The C_N–Al_Si pair in sinoite (Si2N2O) (charge 0, C1 symmetry, local vibrational mode: the only one, in a phonon gap) was studied in r2SCAN (remark: its lab check passed, but had no case like this), where its ¹²C→¹³C isotope shift of the harmonic frequency for the defect's C atom equals -22.5 1/cm.

Within r2SCAN, C on Al's site next to La on Al's site in alpha-Al2O3 in R-3c (charge +1, C1 symmetry, local vibrational mode: the 2nd highest of 3) (remark: its lab check passed, but had no case like this) is found to have a ¹²C→¹³C isotope shift of the harmonic frequency for the defect's C atom of -40.8 1/cm.

S on Si's site in 4H-SiC in P63mc (4H polytype, charge +2, C3v symmetry, local vibrational mode: the 2nd highest of 3, mostly of atoms other than the defect's S, 2-fold degenerate, in a phonon gap) was studied in r2SCAN (remark: its lab check passed, but had no case like this), where its vibrational isotope shift Δν in the harmonic approximation with the defect's S changed from ³²S to ³⁴S equals -1.6 1/cm.

Within r2SCAN, the Cd_Ga–B_Ga pair in hexagonal GaN (charge -1, C1 symmetry, local vibrational mode: the 4th highest of 7, in a phonon gap) (remark: its lab check passed, but had no case like this) is found to have a change in harmonic wavenumber when the defect's boron-11 atom is replaced by boron-10 of 6.8 1/cm and a Δω_harm (¹⁴N → ¹⁵N at an N site 1.71 Å from the defect B) of -6.2 1/cm.

Within r2SCAN, the Si_Zr defect in monoclinic ZrO2 (charge -1, C1 symmetry, local vibrational mode: the 2nd highest of 2, mainly a stretch of O-Si) (remark: its lab check passed, but had no case like this; may lie within the host's longitudinal optical band) is found to have a ²⁸Si→³⁰Si isotope shift of the harmonic frequency for the defect's Si atom of -6.3 1/cm.

The V_Sb–Si_Sb pair in zincblende GaSb in F-43m (charge +2, Cs symmetry, local vibrational mode: the 2nd highest of 3) was studied in r2SCAN, where its ²⁸Si→³⁰Si isotope shift of the harmonic frequency for the defect's Si atom equals -9.9 1/cm.

Within r2SCAN, the S_N–O_N pair in w-AlN (charge 0, C1 symmetry, local vibrational mode: the only one, in a phonon gap) (remark: its lab check passed, but had no case like this) is found to have a harmonic wavenumber shift Δν on substituting ¹⁸O for ¹⁶O at the defect's oxygen site of -10.9 1/cm.

The Si_La–N_O pair in hexagonal La2O3 in P-3m1 (charge 0, at a 4-fold site of O, C1 but nearly Cs symmetry, local vibrational mode: the 2nd highest of 5) was studied in r2SCAN (remark: its lab check passed, but had no case like this), where its ²⁸Si→³⁰Si isotope shift of the harmonic frequency for the defect's Si atom equals -12.0 1/cm.

Within r2SCAN, the Si_Ge–C_Ge pair in Ge-I (at the measured lattice, charge 0, C3v symmetry, local vibrational mode: the 4th highest of 4) is found to have a ¹²C→¹³C isotope shift of the harmonic frequency for the defect's C atom of -1.3 1/cm and a ²⁸Si→³⁰Si isotope shift of the harmonic frequency for the defect's Si atom of -6.6 1/cm.

Within r2SCAN, the Mg_C–B_C pair in C in Fd-3m (charge +1, C3v symmetry, local vibrational mode: the only one, 2-fold degenerate) is found to have a change in harmonic wavenumber when the defect's boron-11 atom is replaced by boron-10 of 19.9 1/cm.

Within r2SCAN, Al on Y's site next to Zr on Y's site in cubic Y2O3 in Ia-3 (charge +1, C1 symmetry, local vibrational mode: the 2nd highest of 2 found about its light atoms, mostly of atoms other than the defect's Al) (remark: its lab check passed, but had no case like this; the structure may be metastable in r2SCAN) is found to have a ¹⁶O → ¹⁸O isotope shift of the harmonic frequency for an O atom 1.82 Å from the defect Al atom of -17.6 1/cm.

Within r2SCAN, the C_As–As_Ga pair in zincblende GaAs (charge 0, C3v symmetry, local vibrational mode: the 2nd highest of 2) is found to have a ¹²C→¹³C isotope shift of the harmonic frequency for the defect's C atom of -16.2 1/cm.

The Ti_In–N_O pair in cubic In2O3 (charge +3, C1 symmetry, local vibrational mode: the highest of 2 found about its light atoms, mainly a stretch of O-N) was studied in r2SCAN (remark: its lab check passed, but had no case like this), where its ν_harm(¹⁵N) − ν_harm(¹⁴N) for isotopic substitution of the defect N equals -18.9 1/cm and its ¹⁶O → ¹⁸O isotope shift of the harmonic frequency for an O atom 1.36 Å from the defect N atom equals -27.9 1/cm.

Within r2SCAN, the Na_Mg–N_O pair in B1 MgO (charge +4, Cs symmetry, local vibrational mode: the highest of 3) (remark: its lab check passed, but had no case like this) is found to have a ν_harm(¹⁵N) − ν_harm(¹⁴N) for isotopic substitution of the defect N of -22.1 1/cm.

Within r2SCAN, the H_i–C_O pair in HfO2 in Pca21 (charge +1, at a 3-fold site of O, C1 symmetry, local vibrational mode: the 2nd highest of 4, a bend or wag of H across its bond to C) is found to have a deuterium isotopic shift Δν in the harmonic approximation (D substituted for the defect H) of -318.9 1/cm, a harmonic isotopic frequency ratio ω_H/ω_D (D substituted for the H atom of the defect) of 1.346, a ¹²C→¹³C isotope shift of the harmonic frequency for the defect's C atom of -2.4 1/cm and a ¹⁶O → ¹⁸O isotope shift of the harmonic frequency for an O atom 1.57 Å from the defect C atom of -2.8 1/cm.

The H_i–W_Hf pair in ordered Hf0.5Zr0.5O2 in Pc (polar orthorhombic phase, Hf and Zr in alternate (001) planes, charge +1, C1 symmetry, local vibrational mode: the highest of 3, mainly a stretch of O-H) was studied in r2SCAN, where its deuterium isotopic shift Δν in the harmonic approximation (D substituted for the defect H) equals -971.4 1/cm, its harmonic isotopic frequency ratio ω_H/ω_D (D substituted for the H atom of the defect) equals 1.375 and its ¹⁶O → ¹⁸O isotope shift of the harmonic frequency for an O atom 0.97 Å from the defect H atom equals -11.2 1/cm.